[r2SCAN meta-GGA] PtAg3Ta (Cm): incompressibility = 154 GPa
[EAM (force field)] PtNi2Cu3 (Cm): incompressibility = 167 GPa